According to r2SCAN+rVV10, B2 TiTc(100) on top of rhombohedral KPrTe₂(10-14) (remark: this method failed a lab check: work of separation) has an interfacial work of separation of 1.66 J/m². According to r2SCAN+rVV10, bcc Cr(111) on top of monoclinic NbTe₂(20-1) has an interfacial work of separation of 1.65 J/m², a minimum atom–atom distance between film and substrate of 2.56 Å and a work function of Cr minus that of NbTe₂ of -1.23 eV. According to r2SCAN+rVV10, cubic PdCu₃(100) on top of tetragonal BiOF(001) has a minimum atom–atom distance between film and substrate of 2.10 Å and a potential step due to the interface dipole of 0.69 eV. At the r2SCAN+rVV10 level, tetragonal AlGaAs₂(100) [zincblende (110)] on top of rocksaline MgMoN₂(10-12) shows an interfacial work of separation of 1.37 J/m², a minimum atom–atom distance between film and substrate of 1.85 Å and a potential step due to the interface dipole of 0.33 eV.